Task: estimate the r²SCAN+rVV10 result for SrPb₄SeS₄ (space group I4/m).
Answer: V/N 27.0 Å³ per atom

Task: estimate the r²SCAN+U result for Lu3BiMo2O12 (space group P-1).
Answer: V/N 12.7 Å³ per atom

Q: What does r²SCAN+rVV10 give for Pb₄Bi₃ (space group R3̄)?
A: The V/N is 31.7 Å³ per atom.

Task: estimate the r²SCAN+rVV10 result for W₃Sb (space group Pm3̄n).
Answer: V/N 16.6 Å³ per atom

Q: What does r²SCAN+rVV10 give for InGe₂P (space group Pmn2₁)?
A: The V/N is 24.0 Å³ per atom.

Task: estimate the r²SCAN+rVV10 result for NiP₄F₁₂ (space group I4̄3m).
Answer: V/N 17.3 Å³ per atom

Q: What does r²SCAN+U give for GeWO₄ (space group Cmmm)?
A: The V/N is 10.4 Å³ per atom.

Q: What does r2SCAN give for Li₂Cu₅Zn₅ (space group P3m1)?
A: The V/N is 12.4 Å³ per atom.